First-principles data

Formula  Theory  Remark  Static dielectric constant
amorphous Hf58Si22Zr20 oxide  r²SCAN  a learned potential made the glass  15.4
melt-quenched amorphous GaHfTiTeO$_x$ (Ga:Hf:Ti:Te = 19:18:5:58)  r²SCAN  a learned potential made the glass  15.9
melt-quenched amorphous Ge–Te–Se (32 at.% Ge, 8 at.% Te and 60 at.% Se)  r²SCAN  a learned potential made the glass  9.41
melt-quenched amorphous Si-Ca-O-N (cation ratio Si:Ca = 76:24, N/(N+O) = 0.18)  r²SCAN  a learned potential made the glass  7.29